With DFT-HSE06, we obtain for a neutral vacancy on the Sr sublattice (VSr) (next to 4 Sn and 12 Zn) in Sn3 Sr2 Zn5 (P4mm, tetragonal) (pure-element reservoirs, 30-atom supercell) (remark: doubtful: it includes the strain energy of another functional's geometry) a formation energy of 3.10 eV.

With OFR2, we obtain for a neutral Ir vacancy (8-fold site) in Ir6CoGa5 (Immm) (24-atom cell, from the pure elements) (remark: doubtful: it includes the strain energy of another functional's geometry) a formation energy of 0.51 eV.